First-principles data

PBEsol on HSE06 geometries gives the model's only O atom bonded to one H and one Si in the amorphous SiO2 in a stack of SiO2 on 3C-SiC(001) (remark: atoms' shifts narrowly missed their lab check; one small model of the interface) an oxygen 1s core-level binding-energy shift (initial state) from the average over the amorphous SiO₂ interior of -0.31 eV.

harmonic transition-state theory on optB88-vdW//rev-vdW-DF2 gives AlCl₃* dissociation to AlCl₂* + Cl* on the (110) face of Al-terminated Al₃Ti carrying 3.6 CH₃CH(CH₃)O per nm² (surface cell area 1.4 nm²) (remark: the same calculation in rev-vdW-DF2 missed its lab check on clean surfaces' barriers; the layer rearranges into a higher form than its reference, and a lower one may exist; no saddle was found on the path; may be too fast, as any rise to the separated fragments isn't counted) a log10 of the reactive sticking coefficient at 300 °C, neglecting site blocking by the layer of 0.0.